Simulation summary

We ran HSE06 on Mg3Se2S (space group Cc) and found that its formation enthalpy is -1.46 eV/atom.